Calculated properties

the reaction Ru(dmpd)2* → Ru(CH3C(CH)CHC(CH2)CH3)(dmpd)* + H* on Ru(0001) precovered with 7.5 NH per nm² (1.59 nm² cell, dmpd: 2,4-dimethylpentadienyl) was studied in RPBE//rev-vdW-DF2 (remark: the barrier may be too high, as the path starts above the reactants' lowest state), where its apparent activation barrier, referenced to the gas-phase reactant equals 2.84 eV. the reaction Mo((CH3)3CN)2(N(CH3)2)2* → Mo((CH3)3CN)2(N(CH3)2)* + N(CH3)2* on Mo(110) precovered with 9.1 O per nm² (surface cell area 1.75 nm²) was studied in rev-vdW-DF2 (remark: this method missed its lab check on clean surfaces' barriers; the saddle has no imaginary mode on a rigid slab), where its apparent activation barrier, referenced to the gas-phase reactant equals -2.71 eV and its coverage-induced shift of the transition-state energy from its clean-surface value, both relative to the gas phase equals 1.26 eV.